Calculated properties

- Ia-3 Dy2O3(110) on Fm-3m K2O(110): r²SCAN+rVV10 with HSE06 band edges (remark: 4f levels left out) VBM of Dy2O3 relative to K2O -1.80 eV, CBM of Dy2O3 relative to K2O 0.474 eV
- MgTa2O6(101) (P4_2/mnm)/InTaO4(010) (P2/c) heterointerface: r²SCAN+rVV10 with HSE06 band edges VBM of MgTa2O6 relative to InTaO4 -0.455 eV, CBM of MgTa2O6 relative to InTaO4 -1.37 eV